Formula	Space group	Theory	Remark	Enthalpy of mixing ΔH_mix from the Pm-3m end members Ca3SnO and Sr3SnO [meV per atom]
tetragonal SnCaSr2O	P4/mmm	DFT (LDA)	doubtful: the cell and its end members may not have kept one structure	21.92